Calculated properties

We ran rev-vdW-DF2 on the loss of one H atom from adsorbed Ir(CH₂CHCH₂)₃ to the Ir(111) surface, leaving Ir(CH₂CHCH₂)₂(CH₂CCH₂)* and H*, at an oxygen precoverage of 7.4 atoms per nm² (slab cell with a surface area of 1.61 nm²) (remark: the barrier may be far too high, as the path may not begin at the reactant's lowest pose) and found that its d(C–H) at the transition state for the bond being cleaved is 1.70 Å, its magnitude of the imaginary vibrational wavenumber at the saddle point, slab kept rigid is 409 1/cm, its net QTAIM charge on the adsorbate in the transition state is 0.33 e and its zero-point energy correction to the forward activation energy is -0.20 eV.